Calculated properties

* Nb2CuCS2 in P3m1, -0.5% biaxial strain in the (11-20) plane: r²SCAN strain normal to the (11-20) plane 0.394 %
* Sr-Ag compound SrAg5 in P6/mmm, No. 191, +1.5% biaxial strain in the (11-20) plane: r²SCAN strain normal to the (11-20) plane -1.656 %
* Hg3ZnSe4 in R3m, +1% biaxial strain in the (11-20) plane: r²SCAN strain normal to the (11-20) plane -1.018 %
* α-Si3N4, +3% biaxial strain in the (11-20) plane: r²SCAN strain normal to the (11-20) plane -1.816 %
* Cd2Zn3Se3Te2 in R3m, -0.5% biaxial strain in the (11-20) plane: r²SCAN strain normal to the (11-20) plane 0.431 %
* zinc telluride ZnTe in P6422, No. 181, -1.2% biaxial strain in the (11-20) plane: HSE06 strain normal to the (11-20) plane 0.953 %
* TaW4 in R-3m, -1% biaxial strain in the (11-20) plane: r²SCAN strain normal to the (11-20) plane 0.879 %
* 211 MAX phase AlTa2C, -3% biaxial strain in the (11-20) plane: r²SCAN strain normal to the (11-20) plane 2.460 %
* 2H-SiC in P63mc, No. 186, +0.75% biaxial strain in the (11-20) plane: r²SCAN strain normal to the (11-20) plane -0.203 %
* InAuNiSn in P3m1, -0.75% biaxial strain in the (11-20) plane: r²SCAN strain normal to the (11-20) plane 1.056 %
* Zn3Mg2STe4 in R3m, No. 160, +1.5% biaxial strain in the (11-20) plane: r²SCAN strain normal to the (11-20) plane -1.038 %
* zirconium selenide Zr2Se in P63/mmc, No. 194, +1.5% biaxial strain in the (11-20) plane: r²SCAN strain normal to the (11-20) plane -1.328 %